Calculated properties

formula & case & functional & remark & result \\
\hline
α-cristobalite SiO$_{2}$(101) with 4.9 NH$_{2}$ per nm² & etch step (*O)SiF3 + HCl(g) → *OH + SiClF3(g) (HCl breaking the last Si-O back bond; once the site has reacted with 2 HF), 1.63 nm² cell & HSE06-D3(BJ)//r2SCAN+rVV10 with a CCSD(T) cluster correction & r2SCAN+rVV10 missed its lab check on barriers; a higher saddle may lie on the way; the surface is metastable, as it has a lower form & transition-state energy minus the sum of the isolated reactant energies 1.18 eV; E$_{a}$,rev (from adsorbed products) 0.82 eV \\
a-SnO$_{2}$ & reaction Sn-O + H2O → Sn-OH + H-O of one molecule with one Sn-O bond, at one 2.05 Å bond picked as typical, with the attacked Sn bonded to 6 O, and the leaving O to 3 Sn at angles of 102° and 130° to the bond & r2SCAN on r2SCAN+rVV10 geometries & barely checked against measurements; a learned potential made the glass; other bonds change too; probably about 0.2 eV too low, to judge by coupled cluster on molecules; the search is unsure in glasses with a metal; the attacked bond doesn't fully break; includes a lasting rearrangement of the glass & transition-state energy relative to the gas-phase molecule and pristine glass 1.67 eV \\